Task: estimate the DFT-r2SCAN result for orthorhombic BaCl2 (Pnma).
Answer: G 13 GPa and elastic modulus (E) 34 GPa

Q: What does DFT-r2SCAN give for monoclinic Cd2Sn2Sb3N (C2, #5)?
A: The G is 20.5 GPa and the elastic modulus (E) is 55 GPa.

Q: What does DFT-r2SCAN give for ε-Fe5Al8?
A: The G is 55 GPa and the elastic modulus (E) is 145 GPa.

Task: estimate the r2SCAN+rVV10 result for clinometaborite (metaboric acid).
Answer: G 26 GPa and elastic modulus (E) 61 GPa